{"formula": "SrMgSi", "sg": "Pnma", "xc": "PBEsol", "calculated bandgap [eV]": 0.00}
{"formula": "Ti3PtS6Se2", "sg": "P3m1", "xc": "HSE06+D3(BJ)", "remark": "doubtful", "calculated bandgap [eV]": 0.42}
{"formula": "Pb2CdSnTe4", "sg": "Cccm", "case": "+0.8% uniaxial strain along [100]", "xc": "PET-OMat-S (machine-learned potential)", "E(ε) − E(0) [meV atom⁻¹]": 0.263, "σ (uniaxial, tension positive) [GPa]": 0.316}
{"formula": "SrAg₂Te₂", "sg": "C2/c", "xc": "HISS", "remark": "without LO-TO splitting", "highest Γ-point phonon frequency [cm^-1]": 169}
{"formula": "TiGe", "sg": "Cmmm", "case": "same cell size and shape as TiSi", "xc": "HSE06", "remark": "without LO-TO splitting", "highest Γ-point phonon frequency [cm^-1]": 325}
{"formula": "Ag₂Ge₃", "sg": "P6₃/mmc", "xc": "PBEsol", "lowest q = 0 optical phonon frequency ν_opt (minus sign if imaginary) [cm^-1]": 24.42}
{"formula": "Eu₂In₆Cd", "sg": "P-3m1", "xc": "r2SCAN", "single-crystal elastic constant C13 [GPa]": 33.39, "single-crystal elastic constant C33 [GPa]": 69.15, "single-crystal elastic constant C44 [GPa]": 17.40, "maximum local spin moment [μB]": 6.999, "polycrystalline Poisson's ratio ν (Hill average)": 0.332, "polycrystalline longitudinal sound velocity [km s⁻¹]": 3.005}
{"formula": "Cr₂P₂O₇", "sg": "P2₁/c", "xc": "PET-OMat-S (machine-learned potential)", "incompressibility [GPa]": 81}